2H-GaCuO2 in No. 194, hole carriers
functional: HSE06+SOC
S at carrier concentration 1e+18 cm⁻³ and T = 600 K: 866 μV/K
S at carrier concentration 1e+19 cm⁻³ and T = 600 K: 668 μV/K
S at carrier concentration 1e+20 cm⁻³ and T = 600 K: 469 μV/K
S at carrier concentration 1e+21 cm⁻³ and T = 600 K: 268 μV/K

triclinic InSe3 in No. 1, hole carriers
functional: HSE06+SOC
S at carrier concentration 1e+18 cm⁻³ and T = 600 K: 714 μV/K
S at carrier concentration 1e+19 cm⁻³ and T = 600 K: 516 μV/K
S at carrier concentration 1e+20 cm⁻³ and T = 600 K: 320 μV/K
S at carrier concentration 1e+21 cm⁻³ and T = 600 K: 144 μV/K

orthorhombic CaBa3Se4 in No. 65, hole carriers
functional: r2SCAN+SOC
S at carrier concentration 1e+18 cm⁻³ and T = 600 K: 641 μV/K
S at carrier concentration 1e+19 cm⁻³ and T = 600 K: 444 μV/K
S at carrier concentration 1e+20 cm⁻³ and T = 600 K: 255 μV/K
S at carrier concentration 1e+21 cm⁻³ and T = 600 K: 112 μV/K

HgVO3 in P-1, electrons
functional: HSE06+SOC
S at carrier concentration 1e+18 cm⁻³ and T = 600 K: -707 μV/K
S at carrier concentration 1e+19 cm⁻³ and T = 600 K: -509 μV/K
S at carrier concentration 1e+20 cm⁻³ and T = 600 K: -314 μV/K
S at carrier concentration 1e+21 cm⁻³ and T = 600 K: -137 μV/K

tetragonal SnZn2SiN4 in No. 82, hole carriers
functional: r2SCAN+SOC
S at carrier concentration 1e+18 cm⁻³ and T = 600 K: 808 μV/K
S at carrier concentration 1e+19 cm⁻³ and T = 600 K: 610 μV/K
S at carrier concentration 1e+20 cm⁻³ and T = 600 K: 413 μV/K
S at carrier concentration 1e+21 cm⁻³ and T = 600 K: 227 μV/K

tetragonal WOCl4 in No. 79, hole carriers
functional: r2SCAN+SOC
remark: The holes are so heavy that they may hop rather than move in bands, which the calculation assumes
S at carrier concentration 1e+18 cm⁻³ and T = 600 K: 843 μV/K
S at carrier concentration 1e+19 cm⁻³ and T = 600 K: 644 μV/K
S at carrier concentration 1e+20 cm⁻³ and T = 600 K: 446 μV/K
S at carrier concentration 1e+21 cm⁻³ and T = 600 K: 246 μV/K

trigonal AlAgBaF6 in No. 149, n-type conduction
functional: r2SCAN+SOC
S at carrier concentration 1e+18 cm⁻³ and T = 600 K: -523 μV/K
S at carrier concentration 1e+19 cm⁻³ and T = 600 K: -326 μV/K
S at carrier concentration 1e+20 cm⁻³ and T = 600 K: -146 μV/K

rhombohedral GaZn3B6PO12 in No. 160, n-type conduction
functional: HSE06+SOC
S at carrier concentration 1e+18 cm⁻³ and T = 600 K: -519 μV/K
S at carrier concentration 1e+19 cm⁻³ and T = 600 K: -323 μV/K
S at carrier concentration 1e+20 cm⁻³ and T = 600 K: -147 μV/K
S at carrier concentration 1e+21 cm⁻³ and T = 600 K: -63 μV/K

orthorhombic InP4N7 in No. 31, hole carriers
functional: r2SCAN+SOC
S at carrier concentration 1e+18 cm⁻³ and T = 600 K: 737 μV/K
S at carrier concentration 1e+19 cm⁻³ and T = 600 K: 538 μV/K
S at carrier concentration 1e+20 cm⁻³ and T = 600 K: 341 μV/K
S at carrier concentration 1e+21 cm⁻³ and T = 600 K: 153 μV/K

Te in R-3, holes
functional: r2SCAN+SOC
remark: The undoped crystal's own electrons and holes change the coefficient by 10 μV/K or more up to 10¹⁸ per cm³ at 600 K and up to 10²⁰ at 900 K, and the second set's often at heavier doping and lower temperature too. Those values hang on the gap, and on giving electrons and holes the same relaxation time. r2SCAN usually makes a gap too narrow. HSE06 gives these bands a gap of 0.77 eV
S at carrier concentration 1e+18 cm⁻³ and T = 600 K: 367 μV/K
S at carrier concentration 1e+19 cm⁻³ and T = 600 K: 474 μV/K
S at carrier concentration 1e+20 cm⁻³ and T = 600 K: 289 μV/K
S at carrier concentration 1e+21 cm⁻³ and T = 600 K: 116 μV/K

MgInF5 in C2/c, holes
functional: r2SCAN+SOC
remark: The holes are so heavy that they may hop rather than move in bands, which the calculation assumes
S at carrier concentration 1e+18 cm⁻³ and T = 600 K: 845 μV/K
S at carrier concentration 1e+19 cm⁻³ and T = 600 K: 646 μV/K
S at carrier concentration 1e+20 cm⁻³ and T = 600 K: 448 μV/K
S at carrier concentration 1e+21 cm⁻³ and T = 600 K: 252 μV/K

orthorhombic Ga3LaSrO7 in No. 35, n-type conduction
functional: r2SCAN+SOC
S at carrier concentration 1e+18 cm⁻³ and T = 600 K: -467 μV/K
S at carrier concentration 1e+19 cm⁻³ and T = 600 K: -272 μV/K
S at carrier concentration 1e+20 cm⁻³ and T = 600 K: -106 μV/K